{"formula": "hydroxyl-terminated α-Al2O3(0001) at a bridging OH coverage of 15.3 nm⁻²", "case": "surface O atom (bonded to Al, and to Ta of the adsorbate; 0.4 Å above the adsorbate-free surface's top heavy atom) beside the adsorbed product of the step O-H* + Ta(NMe2)5 → O-Ta(NMe2)4* + HNMe2, 0.73 nm⁻² coverage", "xc": "r2SCAN ΔSCF on r2SCAN+rVV10 geometries", "remark": "its lab check passed, but had no case like this; the product may have lower forms", "BE(O 1s) relative to E_vac of the surface prior to adsorption (single-line experimental calibration) [eV]": 534.23, "ΔEB(O 1s) relative to the substrate line [eV]": -0.01, "O 1s XPS shift due to initial-state effects, measured from the substrate's own peak [eV]": 0.75, "final-state term of ΔEB(O 1s) relative to the substrate peak [eV]": -0.76}
{"formula": "hydrogen-passivated Si(100)-2×1 surface with a single H on every dimer atom", "case": "O atom (in C5H13O2Si; bonded to C and Si; one of 2 alike) of the adsorbed product of the step Si-H* + Si(nPr)(OMe)3 → Si-Si(nPr)(OMe)2* + MeOH, 0.85 nm⁻² coverage", "xc": "r2SCAN ΔSCF on r2SCAN+rVV10 geometries", "remark": "its lab check passed, but had no case like this; the product may have lower forms", "BE(O 1s) relative to E_vac of the surface prior to adsorption (single-line experimental calibration) [eV]": 536.71}